Computed values

| Compound | Space group | System | Functional | Formation energy E$_f$ of the defect with charge +1 for a Fermi level at the top of the valence band [eV] | Formation energy E$_f$ of the defect with charge 0 for a Fermi level at the top of the valence band [eV] | Formation energy E$_f$ of the defect with charge -1 for a Fermi level at the top of the valence band [eV] |
|---|---|---|---|---|---|---|
| Ag3AsS4 | Pmn21 | Si on As's site, in the growth that favours it most | r2SCAN with HSE06 band edges | 1.00 | 0.83 | 0.95 |